Computed values

crystal  symmetry  system  method  result
Ge₃Hf₂Ti₂  C2/m  -  WC  density of states within about 0.2 eV of the Fermi energy 0.532 states/eV per atom
B₆Ta₂W  R3̄m  +2% uniaxial strain along [11-20], other dimensions held  PBEsol  density of states within about 0.2 eV of the Fermi energy 0.391 states/eV per atom; strain energy 6.429 meV/atom; uniaxial stress (tension positive) 11.36 GPa